Within r2SCAN+rVV10//rev-vdW-DF2, the reaction NH3* → NH2* + H* on Ru(0001) precovered with 0.6 cymene per nm² (1.59 nm² cell, cymene: p-cymene) (remark: not checked against measurements) is found to have a ΔE<sub>r</sub> (each adsorbed species calculated separately) of -0.26 eV.

the transition state for the gas-phase ligand-exchange reaction Nb(CH<sub>3</sub>O)<sub>5</sub> + SiH<sub>2</sub>Cl<sub>2</sub> → Nb(CH<sub>3</sub>O)<sub>4</sub>Cl + SiH<sub>2</sub>ClOCH<sub>3</sub> (singlet path, step 2 of 2) was studied in ωB97X-D3(BJ), where its Si–O distance (bond formed in the reaction) equals 1.81 angstrom and its Mayer bond order of the new Si–O bond made by the reaction equals 0.67.

Within HSE06 + Boltzmann transport with a constant relaxation time, MgNi3B2 (P6422) (r2SCAN structure) (remark: the same calculation in r2SCAN missed its lab check on Hall coefficients for a constant mean free path; so anisotropic that a polycrystal's value can lie far from the mean) is found to have an ordinary Hall effect (OHE) coefficient in a weak a-axis magnetic field at 295 K (negative for electrons) of 29.8 ×10⁻¹⁰ m³/C, an ordinary Hall resistivity per unit field ρ<sub>H</sub>/B at 295 K for weak B along c (negative for electron-like conduction) of -9.72 ×10⁻¹⁰ m³/C and an orientation-averaged normal Hall coefficient at 295 K (low field, negative for n-type conduction) of 16.7 ×10⁻¹⁰ m³/C.

Within ωB97M(2)//PBE0-D3(BJ), the gas-phase reaction ReF5 → ReF4 + F is found to have a bond strength as the dissociation enthalpy at T = 298 K of 386.9 kJ mol⁻¹.

a vacuum-separated Hf<sub>0.5</sub>Zr<sub>0.5</sub>O<sub>2</sub> (111) slab containing 8 cation planes and constructed from the non-centrosymmetric orthorhombic structure (space group Pca2_1) (polar axis c, Hf and Zr in alternate planes, bare) was studied in r2SCAN+rVV10 (remark: not checked against measurements), where its average Bader charge on the cations of cation plane 7, counting from the surface with positive polarization charge equals 2.68 e and its average Bader charge on the cations of cation plane 8, counting from the surface with positive polarization charge equals 2.64 e.

The reaction Si-O + NH3 → Si-NH2 + H-O of one molecule with one Si-O bond in a-SiO<sub>2</sub> (1 OH per 6 Si, Si<sub>36</sub>O<sub>75</sub>H<sub>6</sub> supercell) (at one 1.61 Å bond picked as typical, with the attacked Si bonded to 4 O, and the leaving O to 2 Si at an angle of 134° to the bond) was studied in PBE0-D3(BJ) on r2SCAN+rVV10 geometries (remark: the same calculation in r2SCAN+rVV10 missed its lab check on reaction energies; the glass is a bond-switching model), where its Δ<sub>r</sub>E relative to the infinitely separated molecule and glass, negative if exoergic equals 1.06 eV.

Within a collision-limit estimate on r2SCAN-D4//PBE0-D3(BJ), the gas-phase reaction GaEtCl2 → GaEtCl + Cl (remark: not checked against measurements) is found to have a log10 of an upper bound on the high-pressure rate constant in s⁻¹ at 200 °C of -28.7, a log10 of an upper bound on the high-pressure rate constant in s⁻¹ at 300 °C of -20.7 and a log10 of an upper bound on the high-pressure rate constant in s⁻¹ at 400 °C of -15.0.

A Ga atom (neighbours O at 1.86, 1.86, 1.93, 1.95 and 1.98 Å; nearest metal In at 2.99 Å; 2.12 Å from the defect) at an O vacancy (charge +1; the missing O was bonded to 1 In and 3 Ga; nearest metals Ga at 1.8 Å, Ga at 2.1 Å, Ga at 2.5 Å, In at 2.5 Å and Ga at 3.2 Å) in amorphous In-Ga-Zn-O (In:Ga:Zn = 1:4:1) was studied in r2SCAN meta-GGA (remark: a learned potential made the glass; this form is never the stable one in HSE06), where its s-orbital spin population in the atom's PAW sphere equals 0.000 electrons, its p-electron spin moment of the atom within its PAW sphere equals 0.002 electrons and its d contribution to the atomic spin moment inside the PAW sphere equals 0.003 electrons.

Fe(S<sub>2</sub>O<sub>3</sub>)(H<sub>2</sub>O)<sub>5</sub>⁺ (aq) (octahedral, sextet, ligand bound by 1 S; ligand, in any protonation state: thiosulfate) was studied in B3LYP-D4/C-PCM with 12 explicit outer waters, where its average Fe–S bond distance to the ligand equals 2.378 angstrom, its average Fe–O<sub>w</sub> bond distance equals 2.080 angstrom, its number of H-bonds donated by the solute to the outer waters equals 7 and its number of H-bonds accepted from outer-shell waters equals 4.

Within rev-vdW-DF2, the reaction N(CH3)2* → CH3NCH2* + H* on Si-terminated PtSi(011) (axes b < a < c) (remark: not checked against measurements) is found to have a ΔE<sub>r</sub> (each adsorbed species calculated separately) of 0.02 eV.

Within HSE06 on r2SCAN geometries, an In atom (bonded to 4 O; to 5 O without the defect; 2.26 Å from the defect) at an O vacancy (charge 0; the missing O was bonded to 3 In; nearest metals In at 1.8 Å, In at 2.2 Å, In at 2.3 Å, In at 2.8 Å and Ga at 3.8 Å) in amorphous ternary oxide containing indium and gallium in a mole ratio of 3 to 1 (remark: such values missed their lab check, which had only other elements; a learned potential made the glass) is found to have a quadrupole coupling constant C_Q of ¹¹⁵In of 252 MHz.

a neutral Cl atom interacting with a neutral Hg atom in vacuum (lowest electronic state found, head-on collision, by centre-of-mass energy) was studied in scalar-relativistic Hartree-Fock (remark: not checked against measurements), where its internuclear separation at closest approach for E = 1000 eV equals 0.616 angstrom and its internuclear separation at closest approach for E = 3000 eV equals 0.4311 angstrom.

B on C's site next to interstitial H in 4H-SiC (P63mc) (4H polytype, charge 0, on the C site with 4 Si at 1.89 Å, atom: B with 1 H at 1.18 Å and 4 Si at 1.94 to 2.03 Å, part of the defect) was studied in r2SCAN meta-GGA, where its B Bader charge q (ground state) equals -1.27 e.

Within ωB97M-V//ωB97X-D3(BJ), gaseous GaH2Br (name: bromodihydridogallium) is found to have an energy change on structural relaxation of the cation after vertical ionization of -0.27 eV and an energy of the optimised anion relative to the vertically formed anion of -0.53 eV.

rutile-structured TiO<sub>2</sub> with Ti-site co-substitution of 1 Lu and 1 Ta per 8-f.u. supercell (lowest arrangement found, stress-free, space group Cm, the ideal rutile cell's axes a ≤ b) was studied in r2SCAN+rVV10 (remark: not checked against measurements; the cell is polar, so this may be a frozen ferroelectric's response; undoped rutile TiO2 comes out much too soft; includes local shifts around the defects), where its point-charge polarization with formal ionic charges equals 3.4 μC/cm².

Within r2SCAN with semicore states, a Ga atom (bonded to 5 O at 1.82 to 2.23 Å) in a-Ga<sub>2</sub>O<sub>3</sub> (defect-free, quenched sample 1) (remark: such values missed their lab check; a learned potential made the glass; the sign means little, as η is near 1) is found to have a ⁷¹Ga NMR quadrupolar coupling parameter C_Q of -12.0 MHz.

Within r2SCAN+rVV10, a vacuum-separated ZrO<sub>2</sub> (010) slab containing 6 cation planes and constructed from the non-centrosymmetric orthorhombic structure (space group Pca2_1) (polar axis c, with 1 × (O added as a peroxide) on each face per 27 Å² cell) (remark: not checked against measurements; the k-mesh can miss a band edge) is found to have an ionisation energy I (mean of top and bottom faces) of 7.15 eV, an electron affinity averaged over both surfaces of 3.40 eV and a computed bandgap energy (counting any surface states) of 3.76 eV.

Within RPBE ΔSCF on r2SCAN+rVV10 geometries, a P atom (bonded to 2 Ru and 2 Al of the surface) of reacted PCl3 (split into P (on Al and Ru) and 3 × Cl (on Al and Ru)) on bare RuAl (110) substrate (coverage 1.00 per nm²) (remark: its lab check passed, but had no case like this; other products may be lower) is found to have a P 2p3/2 core-level binding energy relative to E<sub>F</sub> (calibrated against one experimental peak) of 128.60 eV.

Within rev-vdW-DF2, outward diffusion of C at the Rh(110) surface (1.6 C atoms/nm², from its most stable site up to 2.15 Å deep to that on the surface) is found to have an overall energy barrier without zero-point correction of 0.29 eV, a ZPE correction to the activation energy of -0.03 eV and an attempt frequency at 300 °C of 8.9e+12 s⁻¹.

Within DFT-LDA, a 5-layer stack of WSe2 in AbA CaC AbA BcB CbC stacking (sites lettered from the bottom, anions in capitals) (remark: not checked against measurements) is found to have an interlayer gap d between layers 1 and 2 from the bottom, measured between facing atomic planes of 3.083 angstrom, an interlayer gap d between layers 2 and 3 from the bottom, measured between facing atomic planes of 3.090 angstrom, an interlayer gap d between layers 3 and 4 from the bottom, measured between facing atomic planes of 3.088 angstrom and an interlayer gap d between layers 4 and 5 from the bottom, measured between facing atomic planes of 3.064 angstrom.

Within optB88-vdW//r2SCAN+rVV10, the reaction [C4H9S]* + HfCl4 → Cl* + [C4H9S]HfCl3 at a full inhibitor layer of butanethiol (bound by BuSH → C4H9S* + ½ H2; 6.1 per nm²), less one molecule per cell, on clean Co(0001) (1.47 nm² cell) (remark: not checked against measurements; the separated products may be too high) is found to have a reaction energy between isolated reactants and isolated products of 1.53 eV.

the gas-phase fragmentation of CHF<sub>2</sub>CF<sub>2</sub>CH<sub>2</sub>F⁺ to H⁺ and neutral CHF<sub>2</sub>CF<sub>2</sub>CHF (parent molecule: 1,1,2,2,3-pentafluoropropane) was studied in ωB97M-V//ωB97X-D3(BJ) (remark: not checked against measurements), where its energy change on dissociation at 0 K equals 6.52 eV.

Nb on W's site beside N on S's site in free-standing monolayer 2H-WS2 was studied in rev-vdW-DF2 (remark: not checked against measurements), where its binding energy E<sub>b</sub> (neutral pair from neutral constituents, positive means attraction) equals 0.36 eV.

the ScI<sub>3</sub> + H → ScI<sub>2</sub> + HI reaction with all species adsorbed on Al/Sc-terminated Al<sub>3</sub>Sc(111) was studied in optB88-vdW//rev-vdW-DF2 (remark: the same calculation in rev-vdW-DF2 missed its lab check; no saddle, and the path may rise further; the top lies below the separated reactants or products), where its barrier along the proposed path, relative to the separately adsorbed reactants equals 2.34 eV.

Within r2SCAN on r2SCAN+rVV10 geometries, a surface Si atom (bonded to O and 2 C, and to F of the adsorbate; 1.3 Å below the adsorbate-free surface's top heavy atom) beside reacted NF3 (split into CH3F2N (with CH3 from the slab, with no bond to the surface) and F (on Si)) on (101) surface of α-cristobalite SiO<sub>2</sub> bearing 2.4 trimethylsiloxy and 2.4 OH groups per square nanometer (coverage 0.61 per nm²) (remark: one of several forms of this termination; other products may be lower) is found to have a ground-state q<sub>Bader</sub>(Si) of 3.02 e and a final-state Bader charge of Si, including the core-hole charge of 2.56 e.

Within scalar-relativistic Hartree-Fock, an isolated pair of neutral Ga and Sn atoms (lowest electronic state found, classical scattering by the repulsive part of the potential, by centre-of-mass energy) (remark: not checked against measurements) is found to have a diffusion cross-section Q⁽¹⁾ at E = 100 eV of 4.53 Å², a diffusion cross-section Q⁽¹⁾ at E = 300 eV of 2.91 Å², a diffusion cross-section Q⁽¹⁾ at E = 1000 eV of 1.60 Å² and a diffusion cross-section Q⁽¹⁾ at E = 3000 eV of 0.840 Å².

F<sub>P</sub> in zinc-blende boron monophosphide (with the pure elements as reservoirs) was studied in rev-vdW-DF2 with HSE06 band edges (remark: not checked against measurements), where its midgap formation energy equals 1.70 eV and its equilibrium charge state for a mid-gap Fermi level equals 0.00 e.

a peroxide center from intrinsic hole trapping (q = +2) in amorphous indium-gallium-zinc oxide with a metal atom ratio of 4:1:1 (on atoms within a few Å of an O site at the top of the valence band, originally bonded to In at 2.05 Å, In at 2.11 Å, In at 2.15 Å, Fermi level at the conduction band minimum, against the perfect film) was studied in HISS (remark: a learned potential made the glass; not checked against measurements, and a related check on crystals missed; one site in one model), where its charged-state formation energy (q = +2) equals 3.62 eV.

Within optB88-vdW//rev-vdW-DF2, Ti(N(CH3)2)4 adsorbed on Si-terminated C49-TiSi2(021) (axes a < c < b) (remark: the same calculation in rev-vdW-DF2 missed its lab check on binding energies) is found to have a free energy of adsorption with harmonic vibrational contributions at 200 °C and 10 Pa of 0.19 eV, a free energy of adsorption with harmonic vibrational contributions at 300 °C and 10 Pa of 0.58 eV and a free energy of adsorption with harmonic vibrational contributions at 400 °C and 10 Pa of 0.97 eV.

A Ga atom (bonded to 5 O at 1.86 to 1.97 Å) in amorphous ternary oxide containing gallium and zinc in a mole ratio of 1 to 1 (defect-free, quenched sample 1) was studied in r2SCAN with semicore states (remark: such values missed their lab check; a learned potential made the glass), where its ⁷¹Ga NMR quadrupolar coupling parameter C_Q equals 14.7 MHz.

The F<sub>O</sub>-N<sub>O</sub> complex in rutile tin(IV) oxide (in its lowest form at each charge) was studied in r2SCAN meta-GGA (remark: the supercell may bias an open shell's anisotropy; not checked against measurements), where its lowest eigenvalue of the elastic dipole tensor in charge state +1, with the Fermi level at the VBM (positive for lattice expansion) equals -2.3 eV, its second-largest principal value of the elastic dipole tensor P<sub>ij</sub> at q = +1 with the Fermi level at the valence band edge (positive sign for expansion) equals 6.5 eV and its most positive principal value of the elastic dipole tensor for charge state +1, Fermi level pinned at the VBM (positive for an expansive defect) equals 10.3 eV.

Within PBEsol on HSE06 geometries, V<sub>Mg</sub> in MgO (magnesium monoxide) (charge +1, spin 3/2, about C2v symmetry, nucleus: Mg with 6 O at 2.06 to 2.13 Å, 2.12 Å from the atom with the most spin, mean of 2 alike) (remark: HSE06, which gave the structure, may spread the hole too far) is found to have a ²⁵Mg nuclear quadrupole coupling constant of -0.90 MHz and an integrated spin magnetization in the atom's Voronoi volume of -0.006 electrons.